Calculated properties

PbZnH$_{4}$ in P4/mmm by DFT (PBEsol) => theoretical bandgap energy 0.0 eV
Sn$_{3}$PtS$_{8}$ in R$\bar{3}$m, +1.6% biaxial strain parallel to (0001), zero out-of-plane strain by PET-OMAD-S (machine-learned potential) => lowest zone-centre optic mode frequency (negative when imaginary) 59.28 cm-1
SnPtS2Se2 in Pm, -1.2% uniaxial strain along [010] by MACE-MPA-0+D3(BJ) (machine-learned potential) => V/N 22 A^3/atom
tantalum digermanide in I4/mmm, fixed MoGe$_{2}$ cell by PBE+SOC => density of states N(E) averaged over approximately E$_{F}$ ± 0.2 eV 0.253 states/eV per atom, average Fermi velocity 8.127 10⁵ m/s